| crystal | space group | system | method | remark | result |
|---|---|---|---|---|---|
| low-cristobalite SiO2(101) (single-silanol coverage: 4.9 nm⁻²) | - | band of the O-H stretch of weakly hydrogen-bonded OH bonded to Hf and Si (one mode per cell) at the reacting site after the step O-Hf(OMe)3* + H2S → O-Hf(OMe)2(SH)* + MeOH (earlier: Hf(OMe)4 monomer binds at O-H and loses OMe as MeOH), slab model with a cell area of 1.6 nm² | PBEsol | the product may have lower forms | ⟨d⟩ of the stretching bonds 0.995 Å |
| the gas-phase oxidative addition IrCl3 + CH4 → IrH(CH3)Cl3 | - | - | PBE0-D3(BJ)//ωB97X-D3(BJ) | the same calculation in ωB97M-V missed its lab check on transition metals' reaction enthalpies; a species has a lower, rearranged form; strong spin-orbit coupling is left out | Δ_rH(298 K) 6.5 kJ/mol |
| surface reaction CH3NH* → CH3N* + H* over θ-CuAl2(101) (Al/Cu termination) | - | - | optB88-vdW//rev-vdW-DF2 | not checked against measurements | reaction energy for separately adsorbed reactants and products -0.02 eV |
| polar orthorhombic (Pca21) HfO2 with Sn on 6.25% of the cation sites | - | (111) film at +2% biaxial strain, one quasi-random Hf30Sn2O64 cell, uniform polarization reversal with the polar and spacer layers swapping roles | r2SCAN+rVV10 | - | volume per cation site at the transition state 35.20 Å3; calculated E_gap (at the transition state) 5.0 eV |
| F-terminated diamond(100)-(2×1) with one F per dimer atom | - | etch step (*C)2CF2 + H(g) → (*C)CHF2 + *C• (H• breaking the C-C back bond; once the site has reacted with 1 F2), in-plane supercell area: 1.01 nm2 | transition-state theory on RPBE//r2SCAN+rVV10 | r2SCAN+rVV10 missed its lab check on barriers; semilocal DFT tends to lower or remove radicals' barriers | base-10 logarithm of the forward rate per unoccupied site in s⁻¹, from the gas at 1 Torr, 25 °C -24.3; base-10 logarithm of the forward rate per unoccupied site in s⁻¹, from the gas at 1 Torr, 250 °C -11.8; base-10 logarithm of the forward rate per unoccupied site in s⁻¹, from the gas at 1 Torr, 600 °C -5.2 |
| Si at the Σ5 (001) twist grain boundary in fcc Ir | - | substituting for Ir, 1.35 solute atoms per nm² | r2SCAN | - | min. Si-Ir interatomic distance, d_min 2.36 Å; net atomic charge of the Si solute from Bader analysis 1.24 e; segregation-induced normal expansion of the grain boundary, relative to the undecorated boundary -0.04 Å |
| single interstitial Ru atom in a-Sc2O3 | - | in charge state 0, mean value across supercells | r2SCAN | a learned potential made the glass | Bader charge of Ru at the highest-energy point of the migration path 0.28 e; total spin moment at the transition state (TS) of the hop 0.0 Bohr magnetons; shortest interatomic distance to Ru at the migration transition state 2.00 Å; strain energy of the glass at the transition state of migration 1.71 eV |
| Si-O bond-breaking step in wet etching of Al silicate by aqueous HF2⁻ (cluster model SiF3-OAl(OH)2(H2O)) | - | with 3 extra explicit solvent waters and 1 molar etchant, a second alternative (associative) to the lowest-lying pathway found | PBE0-D3(BJ)/SMD//B3LYP-D4 | this method missed its lab check; the metal has fewer neighbors than in many solids, so may react far more easily than its film; the metal may hold too few waters; forms with a further bridge, which can be much lower, were left out | maximum Gibbs energy rise from the reactants or any minimum to a later transition state at 25 °C 46.7 kJ/mol |
| cubic Y2O3 | Ia-3 | Mn on Y's site, charge +1, spin 3/2, on the Y site with 6 O at a mean 2.28 Å, about S6 symmetry, nucleus: Mn with 6 O at 1.99 to 2.00 Å, part of the defect and with the most spin | HSE06 | transition-metal guests' couplings missed their lab check; the orbital term is left out, and may be large | manganese-55 hyperfine tensor eigenvalue closest to zero -109 MHz; ⁵⁵Mn principal HFCC A_ii (intermediate in magnitude) -130 MHz; ⁵⁵Mn principal hyperfine coupling constant (largest in magnitude) -130 MHz; core contribution to the isotropic hyperfine coupling A_iso(⁵⁵Mn) -276 MHz |
| reaction Ru(hfac)2(CO)2* + O* → Ru(hfac)(CO)2* + CF3C(O)2CHC(CF3)O* on Ru(0001) precovered with 5.0 O per nm² | - | 1.59 nm² cell, hfac: hexafluoroacetylacetonate | optB88-vdW//rev-vdW-DF2 | the same calculation in rev-vdW-DF2 missed its lab check on clean surfaces' barriers; only an estimate, as no saddle converged | barrier height from the separately adsorbed reactants 2.30 eV |
| cubic PtAl2 | Fm-3m | vacancy-mediated migration of Mo, substituting for Al, as a complex with a vacant Al site | r2SCAN | - | Bader atomic charge of molybdenum in the transition-state configuration 0.68 e; μ(Mo) at the transition state 2.01 Bohr magnetons; transition-state relaxation volume -1.1 Å3; nearest molybdenum-platinum distance at the transition state 2.53 Å; nearest molybdenum-aluminum distance at the transition state 2.76 Å |
| MFM capacitor at V = 0 (film: Pca21 Hf0.5Zr0.5O2 (001), both electrodes: TiN (111) with Ti termination) | - | 8 cation planes thick, ordered alloy, at +1% biaxial strain, rock-salt TiN strained to fit the film, abrupt single-domain model, polarization counted from cubic fluorite | PBEsol on r2SCAN+rVV10 geometries | the same calculation in r2SCAN+rVV10 missed its lab check; includes any change in the interface's bonding | ΔΦ_B for electrons (P away from electrode − P toward electrode) 0.05 eV |
| hydroxyl-covered (0001) face of alpha-Al2O3 with 15.3 bridged OH groups/nm² | - | band of the symmetric Mo-F stretch of F bonded to Mo (one mode per cell) at the reacting site after the step O-H* + O-MoF5* → (O)2MoF4* + HF (earlier: MoF6 binds at O-H and loses F as HF), slab model with a cell area of 1.4 nm² | r2SCAN+rVV10 | not checked against measurements; the product may have lower forms; less sure, as it couples to atoms that were held | infrared intensity I_⊥ (per cell, field perpendicular to the surface plane) 47 km/mol |
| tetragonal MoSi2 | I4/mmm | vacancy-mediated migration of La, substituting for Si, as a complex with a vacant Si site | optB86b-vdW on r2SCAN geometries | not checked against measurements; activation energies built on it missed their lab check | in-plane migration barrier, (001) plane 1.79 eV; E_m (3D), upper bound 2.68 eV; energy of the highest solute–vacancy exchange transition state above the lowest-energy solute–vacancy pair 0.11 eV |
| SiHCl3 adsorbed on bare Pd(111) | - | coverage 0.95 per nm², reacted: split into SiCl3 (on Pd) and H (on Pd), 1 Si-H bond opened | r2SCAN+rVV10 | this method missed its lab check; other products may be lower | reactive adsorption energy E_ads vs. gas-phase adsorbate (more negative = stronger binding) -2.62 eV |
| cleavage by HF2⁻ with NH4⁺ of the Si–N bond of Si(OSiH3)2(NH2)–NHSiH3, a silicon oxynitride cluster, in aqueous medium | - | with 3 extra water molecules treated explicitly, 1 mol L⁻¹ preassembled etchant, via an associative pathway | PBE0-D3(BJ)/SMD//B3LYP-D4 | this method missed its lab check | ΔG(separated reactants → adduct IM3) at 25 °C -20.1 kJ/mol; free energy of the Si–N bond-breaking transition state TS4 relative to the isolated reactants at 25 °C 3.4 kJ/mol; Gibbs energy ΔG of the post-reactive complex relative to the reactants at infinite separation (25 °C) -43.5 kJ/mol |
| the product complex of the gas-phase ligand exchange MoO2I2 + Al(C2H5)3 → MoO2(C2H5)I + Al(C2H5)2I | - | singlet | ωB97M-V//ωB97X-D3(BJ) | not checked against measurements | ΔH_298 with respect to the isolated reactants -159.7 kJ/mol |
| bare Al(111) | - | ordered monolayer of the sulfonic acid C12H26O3S (R-SO3H → RSO3* + ½ H2, R = dodecyl), 4.15 molecules per nm², 2 per cell | rev-vdW-DF2 | not checked against measurements; a thicker slab binds a little more weakly | reaction energy per molecule relative to the uncoated surface and gas-phase molecules (negative = favorable) -3.04 eV; areal reaction energy ΔE/A (uncoated surface and gas as reference, ΔE < 0 favorable) -12.6 eV/nm² |
| Si-site Zn near the a-SiO2/a-InGaZnO4 interface | - | site in the amorphous SiO2 film, 0.8 Å off interface 2, CN = 4 (O) | HSE06 | one site in one model | integrated spin density in charge state -2 0.00 Bohr magnetons; nearest-neighbour distance of the Zn atom (Zn–O), q = -2 1.926 Å; IAO partial charge on Zn (charge state -2) 1.54 e |
| WSSe (S-W-Se upward) sliding atop WSSe (Se-W-S upward) from AbA BcB to AbA CaC stacking | - | under 1 GPa of vertical compressive stress, atomic planes lettered upward, capitals mark anions | rev-vdW-DF2 | not checked against measurements; sensitive to the choice of valence shells | interlayer sliding barrier 23.09 meV per unit cell; interlayer sliding barrier per unit area 2.549 meV Å⁻²; maximum lateral force per unit area during interlayer sliding 690 MPa |
| isolated slab with 6 metal-atom layers built from bulk P21/c HfO2 in the (-111) orientation | - | 2 × H2O on each surface, 2 Gd replacing Hf with 1 O vacancy per 44 Å², dopants in the midplane layers | one-shot HSE06 on r2SCAN+rVV10 orbitals and geometries | not checked against measurements; sensitive to the arrangement of H; the k-mesh can miss a band edge; 4f levels left out | ionization energy (IE) on the side with the higher vacuum energy 7.32 eV; ionisation potential referenced to the lower of the two faces' vacuum levels 6.76 eV; EA (higher-vacuum-level surface) 2.20 eV; electron affinity (EA) on the lower-vacuum-level side 1.64 eV; calculated E_gap (counting any surface states) 5.1 eV |
| a shorted capacitor of tetragonal (P4mm) PbTiO3 (001) between O-ended IrO2(110) electrodes | - | 11 cation planes thick, ending in TiO2, rutile IrO2 strained to fit the film, abrupt single-domain model | RPBE on r2SCAN+rVV10 geometries | the same calculation in HSE06 missed its lab check; an electrode reconstructed; a band edge is near the Fermi level in r2SCAN+rVV10, so carriers may spill into the film | conduction-band offset from the electrode Fermi level (P away from the interface) 1.50 eV; electron injection barrier at the electrode to which the polarization points 1.03 eV; p-type Schottky barrier with polarisation pointing away from the interface 0.24 eV; hole Schottky barrier height with polarization pointing toward the interface 0.71 eV |
| C diffusion along the coincidence interface of Ir(111) with Si-terminated 3C-SiC(111) | - | coincidence-site match of 4:3 surface cells, θ = 30°, SiC strain 1.9%, 1.9% | r2SCAN | this method missed its lab check; an idealized interface | segregation energy from the energetically most favorable site in bulk iridium (negative if exothermic) -0.90 eV |
| O vacancy near the Al2O3/In-terminated InP(001) interface | - | 0.1 Å into the amorphous Al2O3 from interface 1, the upper cation-terminated (001) face of InP against Al2O3 | r2SCAN | one site in one model; a metastable level in HSE06; includes a wider rearrangement of the stack; the same calculation in HSE06 missed its lab check | thermodynamic charge transition level ε(+1/0) referenced to the InP valence band maximum 0.01 eV |
| 2H-AlN | - | Mn atom occupying an Al lattice site (Mn_Al), charge 0, spin 2, about C3v symmetry, nucleus: N with 1 Mn at 1.91 Å and 3 Al at 1.91 Å, 1.91 Å from the atom with the most spin | HSE06 | - | p-orbital spin population in the atom's PAW sphere -0.073 electrons |
| amorphous In-Ga-Zn oxide (In:Ga:Zn = 3:2:1) | - | O atom (bonded to 2 In and 1 Ga; 3.38 Å from the defect) at interstitial H (charge -1; as H on metal; nearest metals In at 1.8 Å, In at 2.2 Å, Ga at 3.0 Å, Zn at 3.6 Å and In at 3.7 Å) | LAK on r2SCAN geometries | such values missed their lab check; a learned potential made the glass; usually not the lowest form at this charge; includes a lasting rearrangement of the glass | ¹⁷O quadrupole coupling C_Q (eQV_zz/h) 4.92 MHz |
| (-111) facet of monoclinic HfO2 hydroxylated to 2.3 terminal and 2.3 bridging OH sites per nm² | - | band of the bend of OH bonded to two Hf (mixed with the Ti-O stretch of O bonded to Hf and Ti; the 4th highest in wavenumber of 5 such; one mode per cell) at the reacting site after the step O-H* + TiCl4 → O-TiCl3* + HCl, slab model with a cell area of 1.3 nm² | r2SCAN+rVV10 | such values missed their lab check in r2SCAN+rVV10; the product may have lower forms | harmonic vibrational frequency 815 cm^-1; harmonic wavenumber with deuterium substituted for hydrogen 598 cm^-1 |
| a-SnO2:H_i | - | independent structural model 2 with 156 atoms | HSE06 | a learned potential made the glass; the activation energy is too high, to judge by measurements on In-Ga-Zn oxides | minimax barrier for long-range diffusion starting at the lowest-energy site, charge state +1 1.63 eV |
| Al2SiO5 on (0001) GaN | - | Ga atom (bonded to 1 O at 1.89 Å and 3 N at 1.93 to 1.95 Å; bonded to the added O; 0.9 Å into the GaN from the interface at the Ga face (0001) of GaN) at a Ga dangling bond (backed by three N) with added OH (charge 0; 0.2 Å into the amorphous Al2SiO5 from the interface at the Ga face (0001) of GaN) in a stack | HSE06 ΔSCF | atoms' shifts narrowly missed their lab check; one small model of the interface | Ga 2p binding energy shift referenced to the average in the interior of defect-free GaN 0.48 eV |
| β-Ga2O3 | C2/m | Be on Ga's site, tetrahedral Ga site, charge +1, no free-carrier scattering, 1e20 defects/cm³, averaged over directions | r2SCAN + T-matrix and Boltzmann transport | this method missed its lab check on dopants that give free carriers | LTC at 300 K with the defect modelled solely by its mass difference ΔM 17.9 W/m·K |
| Ge(110), with one H on each top Ge atom | - | etch step (*Ge)Ge(OH)3 + H2O(g) → *GeH + Ge(OH)4(g) (H2O breaking the last Ge-Ge back bond; once the site has reacted with 2 H2O), 1.36 nm² cell | HSE06-D3(BJ)//r2SCAN+rVV10 | its k-points omit Γ, so the gap may be too wide | calculated energy gap E_g of the thin slab with its surface states prior to the reaction 2.11 eV; highest occupied level of the slab relative to the vacuum level before reaction -5.07 eV; slab LUMO energy vs. vacuum before the reaction step -2.96 eV |
| orthorhombic Sc3OsC4 | Immm | - | r2SCAN | not checked against measurements; the phonons aren't converged; the lattice has imaginary phonons at 295 K in one or more functionals | resistivity–mean free path product for transport along a, constant-λ approximation 28.9 ×10⁻¹⁶ Ω m²; resistivity–mean free path product for transport along b, constant-λ approximation 8.67 ×10⁻¹⁶ Ω m²; (ρ₀λ)_c, constant mean free path 57.7 ×10⁻¹⁶ Ω m²; product of bulk resistivity and electron mean free path, averaged over current directions, with constant mean free path 17.9 ×10⁻¹⁶ Ω m² |